Simulation summary

Calculations on Al(Co) in AgCoY2 (space group P4/mmm, tetragonal) (1 out of 8) with r2SCAN (remark: doubtful: it includes the strain energy of another functional's geometry) yield a substitution energy of -0.61 eV.